Within r2SCAN+rVV10, a cubic Sc2Zn2O(1 1 0) slab (Fd-3m) is found to have a surface formation energy of 0.8 J/m^2. Within r2SCAN+rVV10, the (111) surface of (ClF2)(PF6) (Pcca) is found to have a surface formation energy of 0.2 J/m^2. Within r2SCAN+rVV10, a monoclinic Hf4Zr6Ir9AuGe2Sb8(1 0 1) slab (Cm) (remark: may be polar) is found to have a surface formation energy of 2.0 J/m^2. a trirutile Ta2VO6(1 1 0) slab was studied in r2SCAN+U, where its surface formation energy equals 1.2 J/m^2. an orthorhombic In2TiO5(0 1 3) slab (Pnma) was studied in DFT-r2SCAN, where its surface formation energy equals 1.1 J/m^2. an orthorhombic BaZnClF3(1 1 0) slab (Cmc2_1) was studied in DFT-r2SCAN, where its surface formation energy equals 0.3 J/m^2. a trigonal Co2AlSi2(10-13) slab (P3m1) (without spin polarization) was studied in DFT-r2SCAN, where its surface formation energy equals 2.1 J/m^2. Within r2SCAN+rVV10, a hexagonal NF3(11-22) slab (P6_3) is found to have a surface formation energy of 0.1 J/m^2. a tetragonal YTaIr2Sb2(1 1 2) slab (I-42d) was studied in DFT-r2SCAN (remark: may be polar), where its surface formation energy equals 1.7 J/m^2. a monoclinic ZnHf2Zr3Ta2O16(2 2 -1) slab (P2_1) was studied in DFT-r2SCAN, where its surface formation energy equals 1.2 J/m^2. Within DFT-r2SCAN, the (010) surface of La3CuAs2Te2 (Fdd2) is found to have a surface formation energy of 0.8 J/m^2. Within DFT-r2SCAN, a rhombohedral ordered Hf0.5Zr0.5C(10-14) slab (R-3m) is found to have a surface formation energy of 1.8 J/m^2.